DFT results

rev-vdW-DF2 run on RhCl3 adsorbed on Rh(111) precovered with 9.9 Si per nm², 1.01 nm² cell (remark: a bond is so stretched that an adsorbate may be little more than its pieces; it may split as it lands) finished: shortest Rh–Si bond length between adsorbate and surface = 2.32 angstrom, d_min(Rh_ads-Rh_surf) = 3.14 angstrom, shortest Cl–Si bond length between adsorbate and surface = 2.13 angstrom, maximum Rh–Cl bond distance in the adsorbate = 2.78 angstrom